Mg3FeAl9Si5 (P31m), Bi substituting for Si (site 2 of 2), 1 in 15 | PBEsol | density of states within about 0.4 eV of the Fermi level 0.271 states/eV per atom
monoclinic Cr2CuAgSbS6 (C2) | PBEsol | energy of formation -0.40 eV per atom
monoclinic BaCu4P2 (C2/m) | r2SCAN-L | density of states within about 0.4 eV of the Fermi level 0.354 states/eV per atom
hexagonal Bi2Ge3O9 (P6_3/m) | LDA | calculated widest gap near the Fermi level 3.054 eV | calculated gap between filled and empty levels 3.054 eV
monoclinic Sc5ZrRh6 (C2/m), Pd-on-Rh substitution (Pd_Rh) (next to 6 Sc and 2 Zr), substitution level 1/18 | PBEsol (remark: doubtful) | substitution energy 0.32 eV
tetragonal Ba2HfO4 (I4/mmm) | r2SCAN | lattice constant a 4.153 Å | lattice constant c 13.47 Å
orthorhombic Co6AgCu7 (Amm2), Pt-on-Co substitution (Pt_Co) (site 3 of 6), x_Pt = 8.33% | BEEF-vdW | density of states within about 0.4 eV of the Fermi level 0.775 states/eV per atom | spin polarisation near the Fermi level -58.47 % | net spin moment of the cell 17.39 μB | largest spin moment on one atom 1.622 μB
orthorhombic Ti10Ge3Si3 (Amm2), Sb-on-Si substitution (Sb_Si) (site 2 of 2), substitution level 1/6 | r2SCAN | density of states within about 0.4 eV of the Fermi level 0.684 states/eV per atom
tetragonal CdZn2O3 (110) surface (I4/mmm), 4.5 Å thick film | MACE-MPA-0 (machine-learned potential) | surface energy 0.42 J/m²
tetragonal LaIr2Al2 (100) surface (P4/nmm), 6.4 Å thick film | optB88-vdW | density of states within about 0.2 eV of the Fermi level 0.608 states/eV per atom
tetragonal MgCdHg2Te4 (P-42m), Ga-on-Cd substitution (Ga_Cd), substitution level 1/4 | PET-OMat-S (machine-learned potential) | substitution energy 0.40 eV
tetragonal Y4InSe3 (100) surface (I4/mmm), 5.8 Å thick film | r2SCAN+rVV10 | surface energy 0.78 J/m²
monoclinic AuPS2 (Pm) | HSEsol | calculated smallest direct gap 1.632 eV
orthorhombic Ag3TaSe2Te2 (Cmm2), S-on-Te substitution (S_Te), substitution level 1/8 | r2SCAN | lattice constant a 8.702 Å | lattice constant b 9.149 Å | lattice constant c 6.303 Å | mean distance from the doped site to its 4 nearest neighbours 2.496 Å | change in volume per atom -1.163 %
Sc3Ir2Co (Cmmm), (010) surface, 20.1 Å film | HSE06 | net moment 0.15 μB per atom
FrKAg2Te2 (P-3m1), Cl substituting for Te, 1 in 8 | PET-MAD-S 1.6 (machine-learned potential) | substitution energy 0.02 eV